Calculated properties

r²SCAN run on beta-Ga₂O₃ in #12, vanadium-on-Ga substitution, lowest-energy configuration for each charge state (remark: the supercell may bias an open shell's anisotropy; not checked against measurements) finished: slope of the defect formation energy versus biaxial strain in the (001) plane (tensile positive) for charge state 0 = -28 meV/%, slope of defect formation energy vs. axial tensile strain, uniaxial stress in the [100] direction, q = 0 = -2 meV/%
HSE run on monoclinic HfO₂ in #14, Cuᵢ–In_Hf complex, lowest-energy configuration for each charge state (remark: the supercell may bias an open shell's anisotropy; not checked against measurements) finished: Fermi level above E_V at which the stable charge state changes between +2 and +1, for a hydrostatic volume change of -1.5% = 0.849 eV, Fermi level above E_V at which the stable charge state changes between +2 and +1, for a hydrostatic volume change of +1.5% = 0.870 eV, CTL (+2/+1) referenced to the valence band edge, -2% in-plane biaxial strain on (001) = 0.883 eV, CTL (+2/+1) referenced to the valence band edge, +2% in-plane biaxial strain on (001) = 0.884 eV, (+2/+1) charge transition level above the VBM at -1% strain under uniaxial stress along [100] = 0.857 eV, (+2/+1) charge transition level above the VBM at +1% strain under uniaxial stress along [100] = 0.849 eV
ωB97M-V/SMD//B3LYP-D4 run on third transition state in the aqueous cleavage of the Si-C bond of SiF3-CH2NH2 (a cluster model of a low-k film, as made or after a plasma) by HF2⁻, 3 further explicit waters, etchant at 1 mol/L, associative path; at this point: Si-C breaks and 3 H transfers finished: Wiberg index of the scissile Si–C bond to the leaving group = 0.12, IAO atomic charge at the Si centre = 2.05 e, leaving-carbon IAO charge = -0.61 e
RPBE run on interstitial B at the Σ5 (310)[001] symmetric tilt grain boundary in CsCl-type NiAl, one B atom per 0.52 nm² of boundary, pulled along its normal at 0 K with the lateral lattice held, 112-site bicrystal 5.7 Å across at its narrowest with boundaries 13 Å apart, strain counted from the clean bicrystal's length, tension positive finished: stress along the loading direction at 0% strain = -1.7 GPa, stress along the loading direction at 3% strain = 4.1 GPa, stress along the loading direction at 6% strain = 8.8 GPa, stress along the loading direction at 9% strain = 12.6 GPa, stress along the loading direction at 12% strain = 15.7 GPa, stress along the loading direction at 15% strain = 17.9 GPa
r²SCAN run on amorphous InGaZnO_x (In/Ga/Zn molar ratio 3/2/1), O atom (bonded to 3 Ga; 2.68 Å from the defect) at an O vacancy with one H 6.8 Å away (charge +1; as H on metal; the missing O was bonded to 2 In, 1 Ga and 1 Zn; the metals nearest to the vacant site are Zn at 1.9 Å, In at 1.9 Å, Ga at 2.3 Å, In at 2.5 Å and In at 3.4 Å) (remark: such values missed their lab check; a learned potential made the glass; includes a lasting rearrangement of the glass) finished: ¹⁷O C_Q = 5.53 MHz, quadrupolar asymmetry parameter η_Q = 0.42
PBEsol (partly with r2SCAN force constants) + T-matrix and Boltzmann transport run on cubic AlSb (aluminum antimonide) in #216, Mo_Al, +1 charge state with 2 unpaired e⁻, excluding scattering by free carriers (remark: the same calculation in r2SCAN missed its lab check on dopants that give free carriers; the defect's scattering is probably a little low; leaves out scattering by the defect's spin or reorientation) finished: κ_lat(300 K) at a defect concentration of 1×10¹⁷ cm⁻³ = 40.7 W/(m K), lattice thermal conductivity at 300 K for a defect concentration of 1 × 10¹⁸ cm⁻³ = 40.2 W/(m K), lattice thermal conductivity at 300 K for a defect concentration of 1 × 10¹⁹ cm⁻³ = 35.9 W/(m K), phononic thermal conductivity at 300 K with 1 × 10²⁰ defects per cubic centimeter = 21.6 W/(m K), lattice thermal conductivity κ_L (300 K, 1e21 defects/cm³) = 8.38 W/(m K)
r²SCAN run on zinc-blende GaAs in #216, V_Ga–O_As complex, q = -2, C3v (remark: the cell may be too small) finished: average O–Ga bond length (3 bonds of the defect O, 64-site supercell, single k-point) = 2.014 Å, total spin magnetic moment = 0 Bohr magnetons
G0W0@ωB97X-D3(BJ)//ωB97X-D3(BJ) run on gaseous c-C4H8, name: cyclobutane finished: ionisation energy of occupied level 1, counted from the highest, degenerate levels grouped = 11.2 eV, ionisation energy of occupied level 2, counted from the highest, degenerate levels grouped = 11.8 eV, ionisation energy of occupied level 3, counted from the highest, degenerate levels grouped = 12.5 eV, ionisation energy of occupied level 4, counted from the highest, degenerate levels grouped = 13.8 eV, ionisation energy of occupied level 5, counted from the highest, degenerate levels grouped = 16.3 eV, ionisation energy of occupied level 6, counted from the highest, degenerate levels grouped = 16.5 eV